* In₃AlNP₃ (Cm), +3.6% shear strain between [100] and [010]: optPBE-vdW frequency of the lowest Γ-point optical mode (negative values denote imaginary frequencies) 53.04 cm^-1
* Ga₂InBSb₃P (Cm): r2SCAN frequency of the lowest Γ-point optical mode (negative values denote imaginary frequencies) 34.76 cm^-1